Calculated properties

rhombohedral magnesium sulphite (R-3, No. 148) by r2SCAN -> net magnetic moment μ 0.00 Bohr magnetons per atom